Calculated properties

When the initial uptake of bis(cyclopentadienyl)cobalt after the inhibitor aniline (100 Pa; a full layer wherever it stays) on Cu(111) (clean) vs. a-SiO2 (4.1 OH nm⁻²) (p_precursor = 10 Pa) is calculated with transition-state theory on rev-vdW-DF2//r2SCAN+rVV10 (no better than guessing on published processes) (remark: this method missed its lab check on sticking probabilities; first steps on ideal surfaces, not a film's selectivity; one patch of a glass that a learned potential made; the slab has a lower form; this approach missed its lab check on selectivity; uptake on Cu(111) is rough), the log10 of the uptake rate on Cu(111) over that on SiO2 (150 °C) is 6.7, the log10 of the uptake rate on Cu(111) over that on SiO2 (250 °C) is 4.2 and the log10 of the uptake rate on Cu(111) over that on SiO2 (350 °C) is 2.6.